Computed values

formula  case  theory  remark  result
non-crystalline Ga2O3  Ga atom (bonded to 5 O; 3.11 Å from the defect) at an O vacancy holding one H (charge +1; as H on metal; the missing O was bonded to 3 Ga; nearest metals Ga at 1.6 Å, Ga at 2.8 Å, Ga at 3.0 Å, Ga at 3.1 Å and Ga at 3.3 Å)  r2SCAN meta-GGA  such values missed their lab check; a learned potential made the glass  quadrupole interaction constant C_Q of the ⁷¹Ga nucleus -16.7 MHz; asymmetry parameter η of the electric field gradient tensor 0.69
amorphous ternary oxide containing indium and gallium in a mole ratio of 1 to 5  Ga atom (bonded to 3 O and 1 H; to 4 O without the defect; 1.71 Å from the defect) at an O vacancy holding two H (charge +2; as one H on metal and a hydroxyl; the missing O was bonded to 3 Ga; nearest metals Ga at 1.9 Å, Ga at 1.9 Å, Ga at 3.1 Å, Ga at 3.8 Å and Ga at 3.9 Å)  LAK on r2SCAN geometries  such values missed their lab check; a learned potential made the glass  quadrupole interaction constant C_Q of the ⁷¹Ga nucleus -21.1 MHz
amorphous ternary oxide containing gallium and zinc in a mole ratio of 5 to 1  Ga atom (bonded to 4 O at 1.81 to 1.87 Å) (the highest in coupling of 3 such), defect-free, quenched sample 5  HSE06 on r2SCAN geometries  such values missed their lab check; a learned potential made the glass  quadrupole interaction constant C_Q of the ⁷¹Ga nucleus 12.9 MHz
amorphous ternary oxide containing gallium and zinc in a mole ratio of 2 to 1  Ga atom (bonded to 4 O; 3.48 Å from the defect) at interstitial H (charge +1; as a hydroxyl; nearest metals Ga at 2.3 Å, Ga at 2.5 Å, Ga at 2.5 Å, Ga at 2.7 Å and Zn at 2.8 Å)  HSE06 on r2SCAN geometries  such values missed their lab check; a learned potential made the glass; includes a lasting rearrangement of the glass  quadrupole interaction constant C_Q of the ⁷¹Ga nucleus -11.5 MHz